Computed values

| Crystal | Case | Functional | Remark | Stable charge state for E_F from E_V to E_C in In0.5Ga0.5As [e] |
|---|---|---|---|---|
| As vacancy with added S near the Al2O3/As-terminated In0.5Ga0.5As(001) interface | 1.1 Å into the In0.5Ga0.5As from interface 1, the upper As-terminated (001) face of In0.5Ga0.5As against Al2O3 | r²SCAN | one site in one model; shallow levels aren't counted | 1 |